Calculated properties

TaHf<sub>3</sub>S<sub>6</sub>Se<sub>2</sub> [C2/m]
functional: LDA
density of states N(E) averaged over approximately E<sub>F</sub> ± 0.4 eV: 0.342 states/eV per atom

TlKRb<sub>2</sub>Br<sub>4</sub> [P2/m]
functional: PBEsol
atomic volume: 38 Å³/atom

SrSi2 [P63mc]
functional: r2SCAN
density of states N(E) averaged over approximately E<sub>F</sub> ± 0.2 eV: 0.119 states/eV per atom
intraband plasma energy for polarisation parallel to the basal plane: 2.070 eV
Drude ħω_p (c-axis component): 2.065 eV
directionally averaged resistivity–mean free path product: 69.28 10⁻¹⁶ Ω m²
ρλ perpendicular to the c-axis: 66.14 10⁻¹⁶ Ω m²
ρ<sub>0</sub> × λ (∥ c): 76.57 10⁻¹⁶ Ω m²

Mg<sub>6</sub>SiAl [P4/mmm]
functional: M06-SX
remark: doubtful: the k-mesh, or the interpolation on it, may be too coarse
density of states N(E) averaged over approximately E<sub>F</sub> ± 0.2 eV: 0.323 states/eV per atom

PtRbO<sub>6</sub>Cl [P312], -0.5% uniaxial strain along [0001]
functional: r2SCAN
E<sub>strained</sub> − E<sub>unstrained</sub>: 0.072 meV per atom
uniaxial stress (+ tensile, − compressive): -0.314 GPa

Zn<sub>2</sub>Ag<sub>2</sub>TeO<sub>6</sub> [C2/m], at 4 GPa
functional: MACE-MPA-0+D3(BJ) (machine-learned potential)
atomic volume: 13 Å³/atom

AlInCaS<sub>4</sub> [Cmcm]
functional: PBEsol
atomic volume: 24 Å³/atom

LuPd2Ag [P4/mmm], on the lattice of ScPd2Ag
functional: HISS
lowest zone-centre optic mode frequency (negative when imaginary): 115.8 cm⁻¹

HRhO<sub>2</sub> [Pmn2<sub>1</sub>]
functional: HSE12
theoretical electronic band gap: 3.1 eV

Pd<sub>5</sub>TiSi<sub>4</sub> [P4/mmm], on the lattice of TiRu5Si4
functional: PBEsol
magnetic moment: 0.0 μB per atom

Zn<sub>3</sub>Hg<sub>3</sub>Se<sub>5</sub>Te [P3m1]
functional: r2SCAN
lowest zone-centre optic mode frequency (negative when imaginary): 16.17 cm⁻¹

AgIn2PS2 [I-4m2]
functional: PET-MAD-S 1.6 (machine-learned potential)
C44: 20.80 GPa
isotropic Poisson ratio (VRH): 0.363
v<sub>L</sub> (polycrystal): 4.096 km/s
aggregate shear-wave velocity V<sub>S</sub>: 1.899 km/s
Debye temperature (elastic): 217.8 K

AgPtLu<sub>2</sub> [P4/mmm]
functional: PET-OMat-S (machine-learned potential)
remark: without LO-TO splitting
highest-frequency Γ mode without LO–TO splitting: 131 cm⁻¹

GaLiSSe [I2<sub>1</sub>2<sub>1</sub>2<sub>1</sub>], -3% biaxial strain in the (010) plane
functional: PBEsol+D3
E<sub>strained</sub> − E<sub>unstrained</sub>: 7.834 meV per atom
half-trace of the in-plane stress tensor (compression negative): -2.034 GPa

AlB<sub>2</sub> [P6/mmm], +2.4% uniaxial strain along [11-20]
functional: r2SCAN
atomic volume: 9 Å³/atom

In<sub>2</sub>ScN<sub>3</sub> [Imm2]
functional: PBEsol
atomic volume: 15 Å³/atom

AlTa<sub>2</sub>Zr<sub>3</sub>C<sub>2</sub> [P3m1]
functional: LDA
remark: doubtful: it includes the strain energy of another functional's geometry
formation energy per atom: -0.5 eV per atom

Ag<sub>4</sub>NaI<sub>5</sub> [I4/mmm]
functional: EV93
theoretical E<sub>g</sub>^dir: 2.528 eV

PbB2ZrSO5 [P1]
functional: r2SCAN
average electron effective mass: 1.47 m_e

OsSi<sub>2</sub> [P4/mmm]
functional: PBEsol
C33: 461.9 GPa
C44: 64.84 GPa
isotropic Poisson ratio (VRH): 0.287
v<sub>L</sub> (polycrystal): 5.991 km/s
aggregate shear-wave velocity V<sub>S</sub>: 3.272 km/s
Debye temperature (elastic): 445.4 K

Al2O3 [R3m], +2.4% biaxial strain in the (10-10) plane, other dimensions held
functional: HSE06
theoretical electronic band gap: 5.6 eV
measured: unstrained Al2O3 (phase not stated): band gap 9.0 eV (bulk)

ZrCs<sub>2</sub>Cl<sub>6</sub> [P-3m1], +1% uniaxial strain along [1-100]
functional: PET-OMAD-S (machine-learned potential)
E<sub>strained</sub> − E<sub>unstrained</sub>: 0.223 meV per atom
uniaxial stress (+ tensile, − compressive): 0.235 GPa

InGaF6 [R-3]
functional: PET-OMAD-S (machine-learned potential)
atomic volume: 13 Å³/atom

H<sub>2</sub>Br<sub>3</sub> [Fdd2]
functional: rVV10
remark: doubtful
formation energy per atom: -0.1 eV per atom

ordered NaSn<sub>0.5</sub>Ge<sub>0.5</sub>Cl<sub>3</sub> [R3]
functional: PBEsol+D3(BJ)
theoretical E<sub>g</sub>^dir: 3.714 eV

Mo<sub>3</sub>HfSe<sub>2</sub>Te<sub>6</sub> [P3m1]
functional: rVV10
C33: 49.46 GPa
C44: 11.41 GPa
isotropic Poisson ratio (VRH): 0.286

ordered Mg<sub>0.5</sub>Hg<sub>0.5</sub>Te [P-4m2], -1% biaxial strain in the (001) plane
functional: PBEsol
atomic volume: 34 Å³/atom

Be2Zn3CdSe4Te2 [P1]
functional: r2SCAN
atomic volume: 23 Å³/atom

Ru2Al3 [I4/mmm]
functional: r2SCAN-L
formation energy per atom: -0.7 eV per atom

HgKCsO<sub>2</sub> [I4mm]
functional: r2SCAN
harmonic mean of the directional hole effective masses: 1.703 m_e

CrCu<sub>2</sub>S<sub>4</sub> [P-42m], -1% biaxial strain in the (001) plane
functional: r2SCAN+rVV10
strain perpendicular to the (001) plane: 0.547 %

ordered MgBeS<sub>0.5</sub>Se<sub>1.5</sub> [P3m1]
functional: PBEsol
formation energy per atom: -1.0 eV per atom